{"compound": "Ni3Au4", "space_group": "I4/mmm", "system": "Pd substituting for Au (13-fold site), 1 in 20", "method": "optPBE-vdW", "remark": "doubtful: it includes the strain energy of another functional's geometry", "substitution energy E_sub [eV]": -0.19}
{"compound": "NiMnLa2O6", "space_group": "No. 14", "system": "(010) face, 8.1 Å film", "method": "DFT (PBEsol)", "electron affinity [eV]": 4.79}
{"compound": "AlIn4As2Sb3", "space_group": "No. 44", "system": "(100) face, 8.9 Å film", "method": "r2SCAN meta-GGA", "surface energy per unit area [J/m²]": 0.48}
{"compound": "Ta2W3Si10", "space_group": "C2/m", "system": "(001) surface, 10.2 Å film", "method": "WC", "work function Φ [eV]": 4.18}
{"compound": "hexagonal Pd2Ge", "space_group": "No. 189", "system": "substitutional Ag impurity at the Pd site (11-fold site), 5.56% Ag", "method": "r2SCAN meta-GGA", "average DOS within approximately ±0.4 eV of the Fermi level [states/eV per atom]": 0.193}
{"compound": "GaZn8Ag2", "space_group": "No. 12", "system": "(100) face, 13.4 Å film", "method": "r2SCAN meta-GGA", "average DOS within approximately ±0.2 eV of the Fermi level [states/eV per atom]": 0.289}
{"compound": "Al4Ir3", "space_group": "No. 166", "system": "neutral missing Al atom (13-fold site), 28-atom cell", "method": "AM05", "average DOS within approximately ±0.4 eV of the Fermi level [states/eV per atom]": 0.427}
{"compound": "delta-Ni2Al3", "system": "substitutional Hg impurity at the Al site (11-fold site), 1 in 18", "method": "r²SCAN+SOC", "substitution energy E_sub [eV]": 1.59}
{"compound": "SnZrSe4", "space_group": "No. 36", "system": "2D slab, 1 layer", "method": "rVV10", "electron affinity [eV]": 4.33}
{"compound": "In2GaAlS6", "space_group": "C2/c", "method": "r²SCAN+rVV10", "enthalpy of formation [eV per atom]": -0.92}
{"compound": "Pd3PtAs", "space_group": "No. 12", "method": "vdW-DF", "remark": "doubtful: it includes the strain energy of another functional's geometry", "enthalpy of formation [eV per atom]": -0.09}
{"compound": "Pb2Sn2S3Se", "space_group": "P4mm", "system": "neutral S-on-Se antisite, 32-atom cell", "method": "HSE06 hybrid DFT", "theoretical energy gap between occupied and unoccupied states [eV]": 0.762}